[r2SCAN meta-GGA] BaUO2F4 [C2/m]: computed Kane energy parameter of the lowest vertical band-to-band transition = 0.00 eV
[r²SCAN+rVV10] RbNbS2 [R3m], gap: HSE06, wavelength: 589, thickness: 500: computed Kane energy parameter of the lowest vertical band-to-band transition = 2.91 eV
[r2SCAN meta-GGA] SeIBr [Cm], gap: HSE06, wavelength: 589, thickness: 500: computed Kane energy parameter of the lowest vertical band-to-band transition = 0.00 eV
[r²SCAN+rVV10] Sn3S2Br2 [C2/m]: computed Kane energy parameter of the lowest vertical band-to-band transition = 1.20 eV
[r2SCAN meta-GGA] Hg3SiF6 [C2/m]: computed Kane energy parameter of the lowest vertical band-to-band transition = 3.94 eV
[r²SCAN+rVV10] ClF [P21/c]: computed Kane energy parameter of the lowest vertical band-to-band transition = 0.06 eV
[r2SCAN meta-GGA] Ca3Sn12(BO3)10 [P-1]: computed Kane energy parameter of the lowest vertical band-to-band transition = 0.00 eV
[r²SCAN+D4] ThTe2I2 [C2/m]: computed Kane energy parameter of the lowest vertical band-to-band transition = 0.05 eV
[r2SCAN meta-GGA] defect chalcopyrite CdGa2S4 [I-4]: computed Kane energy parameter of the lowest vertical band-to-band transition = 9.41 eV, computed energy of the absorption threshold above the fundamental gap = 0.04 eV
[r2SCAN meta-GGA] K3CuAu2As2 [C2/m], gap: HSE06, wavelength: 589, thickness: 500: computed Kane energy parameter of the lowest vertical band-to-band transition = 1.44 eV
[r2SCAN meta-GGA] In3PO4 [P1]: computed Kane energy parameter of the lowest vertical band-to-band transition = 3.74 eV
[r²SCAN+rVV10] TeI2 [C2/m]: computed Kane energy parameter of the lowest vertical band-to-band transition = 0.00 eV
[r2SCAN meta-GGA] Li2TiTe3 [C2/m], gap: HSE06, wavelength: 589, thickness: 500: computed Kane energy parameter of the lowest vertical band-to-band transition = 0.65 eV
[r²SCAN+rVV10] RaHfS3 [I4/mcm], gap: HSE06, wavelength: 589, thickness: 500: computed Kane energy parameter of the lowest vertical band-to-band transition = 0.01 eV
[r2SCAN meta-GGA] CsYCdSe3 [Cmcm]: computed Kane energy parameter of the lowest vertical band-to-band transition = 1.57 eV
[r2SCAN meta-GGA] Sr2Cd3O5 [R3m]: computed Kane energy parameter of the lowest vertical band-to-band transition = 1.56 eV, computed energy of the absorption threshold above the fundamental gap = 0.12 eV